{"formula": "CuAgBrCl₃", "sg": "P1, no. 1", "xc": "r2SCAN+D3(BJ)", "remark": "doubtful: the cells may be in different spin or electronic states, so their differences needn't come from the stated change", "ΔE_mix vs. Pm Ag₂BrCl₃ and Pm Cu₂BrCl₃ [meV per atom]": 26.77}
{"formula": "AlAsO₄ (aluminum orthoarsenate)", "sg": "Cmmm, no. 65", "case": "(100) surface, 15.0 Å thick layer", "xc": "r2SCAN", "surface energy [J/m^2]": 2.57}